Calculated properties

We ran HSE06 on a substitutional Zn atom neighboring a substitutional Zn atom in silicon (Si) (charge -1, spin 1/2, about C2h symmetry, nucleus: Si with 4 Si at 2.34 to 2.36 Å, 3.8 Å from the atom with the most spin, mean of 4 alike) (remark: probably depends on the cell's size; the isotropic part lacks core polarization) and found that its eigenvalue of A(²⁹Si) closest to zero is -1.66 MHz, its intermediate-magnitude principal value of the ²⁹Si hyperfine tensor is -1.70 MHz and its ²⁹Si A-tensor eigenvalue of greatest magnitude is -7.20 MHz.
When a Ge dopant on a Si site in beta-silicon nitride (charge -1, spin 1/2, about Cs symmetry, nucleus: Si with 4 N at 1.71 to 1.74 Å, 5.88 Å from the atom with the most spin, mean of 2 alike) is calculated with HSE06 (remark: this charge is never the stable one; the isotropic part lacks core polarization), the eigenvalue of A(²⁹Si) closest to zero is -13.4 MHz, the intermediate-magnitude principal value of the ²⁹Si hyperfine tensor is -13.4 MHz and the ²⁹Si A-tensor eigenvalue of greatest magnitude is -15.6 MHz.
When the C vacancy neighboring the Si vacancy in 4H-silicon carbide (4H polytype, charge -1, spin 1/2, on the quasi-cubic site of C and the quasi-cubic site of Si, about Cs symmetry, nucleus: Si with 4 C at 1.84 to 1.90 Å, 1.84 Å from the atom with the most spin) is calculated with HSE06 (remark: the isotropic part lacks core polarization), the eigenvalue of A(²⁹Si) closest to zero is 28.1 MHz, the intermediate-magnitude principal value of the ²⁹Si hyperfine tensor is 29.1 MHz and the ²⁹Si A-tensor eigenvalue of greatest magnitude is 31.0 MHz.